Computed values

Within hybrid DFT (HSE06), Au(AsF₆)F [No. 14] is found to have a calculated smallest direct gap of 2.88 eV and a calculated band gap in the presence of spin-orbit coupling of 2.67 eV.

Within r2SCAN+U shifted to the HSE06 gap, RbMn₃FeO₈ [No. 8] is found to have a n(0) of 2.42, an electronic dielectric constant of 5.85, a refractive index at 589 nm of 2.59, a long-wavelength birefringence of 0.174, a birefringence Δn at 589 nm of 0.189 and a direct absorption onset at α = 1 μm⁻¹ of 2.92 eV.

TaCoRuIr [Pmmm] was studied in DFT (r2SCAN), where its elastic stiffness constant C44 equals 204 GPa, its elastic stiffness constant C55 equals 191 GPa and its elastic stiffness constant C66 equals 184 GPa.

Within r2SCAN+rVV10, C₂₂H₁₆CuN₁₀O₆ [No. 2] is found to have a mean Bader effective charge QB of Cu of 1.19 e, a mean Bader effective charge QB of C of 0.21 e, a mean Bader effective charge QB of O of -0.59 e, a mean Bader effective charge QB of N of -0.43 e and a mean Bader effective charge QB of H of 0.12 e.